DFT results

Formula  Space group  Case  Method  Remark  Result
Ir-for-Ru substitution in amorphous Ru70Ta30  -  mean value over the sites sampled  r2SCAN  a learned potential made the glass  Bader charge of Ir -0.91 e; Bader volume of Ir 17.3 Å³; magnetic moment of Ir 0.0 μB; distance from Ir to its nearest atom 2.53 Å
Al–N(CH3)3 bond cleavage, Al(N(CH3)3)* → Al* + N(CH3)3*, on Al/Ir-terminated IrAl (110)  -  -  optB88-vdW//rev-vdW-DF2  the same calculation in rev-vdW-DF2 missed its lab check  activation barrier from the adsorbed reactant 1.10 eV
B solute at the (20-21)[1-210] symmetrical tilt grain boundary in hcp Ru  -  solute coverage of one atom per 0.72 nm²  RPBE  only its sign in r2SCAN was checked against measurements  Rice-Wang change in the work of separation per solute atom (negative if embrittling) (solute left where the cleavage finds it) 0.34 eV
gaseous hafnium tetrachloride (HfCl4)  -  Cl atom (bonded to Hf; one of 4 alike), isolated molecular species  PBEsol ΔSCF on r2SCAN+rVV10 geometries  its lab check passed, but lacked some of these elements  core-level Cl 2p3/2 binding energy (from the vacuum level, calibrated to one measured line) 206.14 eV; core-level Cl 2p3/2 binding-energy shift (relative to Cl bonded to H in gaseous HCl) -1.25 eV
amorphous InGaZnO4 quenched at 270 K/ps  -  O atom (bonded to 2 In and 1 Ga; 3.90 Å from the defect) at an O vacancy (charge 0; the missing O was bonded to 2 In, 1 Ga and 1 Zn; nearest metals Zn at 1.8 Å, In at 1.9 Å, In at 2.7 Å, Ga at 3.3 Å and Ga at 3.5 Å)  r2SCAN  such values missed their lab check; a learned potential made the glass; includes a lasting rearrangement of the glass  quadrupole coupling C_Q of ¹⁷O 4.12 MHz; field-gradient asymmetry η 0.67
amorphous Ga-Zn mixed oxide with a molar Ga-to-Zn ratio of 1:1  -  Ga atom (bonded to 4 O; 3.79 Å from the defect) at an O vacancy (charge 0; the missing O was bonded to 2 Ga and 1 Zn; nearest metals Zn at 1.6 Å, Ga at 1.6 Å, Ga at 2.7 Å, Zn at 3.7 Å and Ga at 3.7 Å)  LAK on r2SCAN geometries  such values missed their lab check; a learned potential made the glass  quadrupole coupling C_Q of ⁷¹Ga 12.4 MHz
zinc-blende CdTe  -  complex of a H interstitial and an As atom occupying a Te lattice site, charge 0, C3v symmetry, local vibrational mode: the 3rd highest of 3, mostly of atoms other than the defect's H, 2-fold degenerate  PBEsol at r2SCAN's lattice  -  harmonic wavenumber (64-site cell, one k-point) 195 cm-1
hafnium oxide (HfO2)  Pca2_1  complex of a vacant O site and an Al atom occupying a Hf lattice site, minimum-energy configuration at every charge state  DD-r2SCAN  the supercell may bias an open shell's anisotropy; not checked against measurements  lowest principal value of the elastic dipole (positive if it expands the crystal) (charge 0) -17.8 eV; middle principal value of the elastic dipole (positive if it expands the crystal) (charge 0) -12.0 eV; highest principal value of the elastic dipole (positive if it expands the crystal) (charge 0) -1.8 eV
amorphous Si3N4 with surface densities of 4.3 NH2 and 4.3 NH per nm²  -  (dimethylamino)trimethylsilane adsorbed, in-plane cell area 1.16 nm², pressure of the gas 10 Pa  transition-state theory on optB88-vdW//r2SCAN+rVV10  not checked against measurements; one patch of a glass that a learned potential made; the slab has a lower form  log10 of the equilibrium fractional coverage by the intact molecule, ignoring reactions (250 °C) -6.3
CoCl adsorbed on Al/Co-terminated CoAl(110)  -  -  rev-vdW-DF2  the program warned about an electronic state  net Bader charge on the adsorbate -0.54 e; work function change on adsorption (one adsorbate per 0.91 nm²) 0.77 eV; highest harmonic wavenumber of the adsorbate 434 cm-1
MgCp2 adsorbed on TiN(111), with a full layer of NH in the places of the next N  -  molecularly adsorbed at 1.08 per nm²  vdW-DF2  not checked against measurements; an idealized termination  adsorption energy (negative if bound) -0.50 eV
Si-I  -  Ca at a substitutional site, each chemical potential set to the energy per atom of the pure element  r2SCAN with HSE06 band edges  not converged with the cell's size; not checked against measurements  formation energy with Fermi level in mid gap 3.08 eV; most stable charge with Fermi level in mid gap 0.00 e